Computed values

When Pd7Cu2Zn2 [C2/m] is calculated with r2SCAN, the formation energy from the elements is -0.23 eV per atom.